Computed values

| Crystal | Symmetry | Functional | Result | experiment |
|---|---|---|---|---|
| CdSnP8 | P1 | DFT-r2SCAN | total magnetic moment per atom 0.00 Bohr magnetons per atom | - |
| iron orthovanadate | P2_1/c | r²SCAN+U | enthalpy of formation -2.05 eV per atom | FeVO4 (P-1): formation enthalpy -277.72 kcal/mol (298 K) |
| Tl2Cu2SnS4 | Ibam | DFT-PBE | mass density 6.07 g/cc; formation energy ΔE_cp relative to the most competing phases 40 meV atom⁻¹; cohesive energy 3.26 eV per atom | - |
| LiVMoCl6 | R3 | r²SCAN+U | enthalpy of formation -1.52 eV per atom | - |
| TlTaCl6 | R-3 | DFT-PBE | calculated bandgap 2.86 eV | - |
| Na2Sn3Br8 | C2/m | r²SCAN+rVV10 | mass density 4.19 g/cc; formation energy ΔE_cp relative to the most competing phases 73 meV atom⁻¹; cohesive energy 2.94 eV per atom | - |
| Rb2Tl5Mn2F11 | Amm2 | DFT-r2SCAN | volume 19.1 Å³/atom | - |
| TlP4Cl | P2_1/m | r²SCAN+rVV10 | mass density 4.03 g/cc; cohesive energy 3.33 eV per atom | - |